Within AM05, NaHTe (P2_1/m, monoclinic) is found to have a formation energy from the elements of -0.4 eV/atom.

Within HSE, KHTe (P2_1/m, monoclinic) is found to have a formation energy from the elements of -0.6 eV/atom.

Within TPSS, rubidium gold sulfide (RbAuS2) (Pmmm, orthorhombic) is found to have a formation energy from the elements of -0.5 eV/atom.

SnGeSc2S5 (R3m) was studied in rVV10, where its formation energy from the elements equals -1.3 eV/atom.

the Mo-Pt-Rh compound Mo2PtRh (Cmmm, orthorhombic) was studied in PET-OMat-S (machine-learned potential), where its formation energy from the elements equals -0.2 eV/atom.

Within r²SCAN+rVV10, Mg3NCl2I (Pm, monoclinic) is found to have a formation energy from the elements of -1.5 eV/atom.

Within optB88-vdW, Ti3Zr (Pmm2) is found to have a formation energy from the elements of 0.1 eV/atom.

Ca3GeO5 (P-43m, cubic) was studied in SevenNet-l3i5 (machine-learned potential), where its formation energy from the elements equals -2.6 eV/atom.

Ti3TaCN3 (P4mm, tetragonal) was studied in LDA (remark: doubtful: it includes the strain energy of another functional's geometry), where its formation energy from the elements equals -1.7 eV/atom.

Sn2Cd2P3Sb (C2, monoclinic) was studied in vdW-DF-cx (remark: doubtful: it includes the strain energy of another functional's geometry), where its formation energy from the elements equals 0.0 eV/atom.

Within r²SCAN, NaCl-type GaSb is found to have a formation energy from the elements of 0.1 eV/atom. Measurements on GaSb (zincblende, F-43m) find a formation enthalpy of -44 kJ/mol, or -0.228 eV/atom (298 K).

InGeS (R-3m, rhombohedral) was studied in vdW-DF2, where its formation energy from the elements equals -0.4 eV/atom.

Within GGA-PBEsol, the Y-Pd-Cu-Al compound Y2PdCuAl4 (Amm2, orthorhombic) is found to have a formation energy from the elements of -0.7 eV/atom.

Within SevenNet-l3i5 (machine-learned potential), Li2ZnSiS4 (Pmn2_1, orthorhombic) is found to have a formation energy from the elements of -1.0 eV/atom.

SnAg2BaS2Se2 (C2, monoclinic) was studied in LDA (remark: doubtful: it includes the strain energy of another functional's geometry), where its formation energy from the elements equals -0.8 eV/atom.

Within LDA, the Pd-Ga compound PdGa2 (Fm-3m, cubic) is found to have a formation energy from the elements of -0.5 eV/atom.

ordered Zr0.5Hf0.5N (Pmma, orthorhombic) was studied in r²SCAN, where its formation energy from the elements equals -1.9 eV/atom.

Within optB88-vdW, hafnium molybdenum tin sulfide (HfMoSn2S8) (C2/m, monoclinic) (remark: doubtful: it includes the strain energy of another functional's geometry) is found to have a formation energy from the elements of -0.8 eV/atom.

magnesium cadmium zinc selenide (Mg2Cd3ZnSe6) (P-4m2, tetragonal) was studied in optB88-vdW (remark: doubtful: it includes the strain energy of another functional's geometry), where its formation energy from the elements equals -0.9 eV/atom.

Within rSCAN, PdCuAl2 (Fm-3m) is found to have a formation energy from the elements of -0.6 eV/atom.

Within LDA, MgK2GeS4 (I-42m, tetragonal) (remark: doubtful: it includes the strain energy of another functional's geometry) is found to have a formation energy from the elements of -1.2 eV/atom.

Au3As (Pm-3m) was studied in GGA-PBEsol, where its formation energy from the elements equals 0.5 eV/atom.

Mg6SiAl (P4/mmm, tetragonal) was studied in GGA-PBEsol, where its formation energy from the elements equals 0.0 eV/atom.

Within BEEF-vdW, Sc4PAsBi2 (P2/m) is found to have a formation energy from the elements of -1.0 eV/atom.